First-principles data

Ni3Cd (space group Pmm2, no. 25) by r²SCAN (remark: doubtful) => formation energy from the elements 0.2 eV atom⁻¹
red lead (space group Pbam, no. 55), -0.5% strain applied along the [100] axis by r²SCAN => calculated direct gap Eg,dir 1.912 eV
C14H20CuF12N2O2 (space group P2/c) by PBEsol+DMFT => calculated VBM–CBM gap 2.8 eV
Y3PdLi2 (space group P4/mmm) by PET-OMat-S (machine-learned potential) => lowest zone-center optical phonon frequency (negative if imaginary) 60.76 cm⁻¹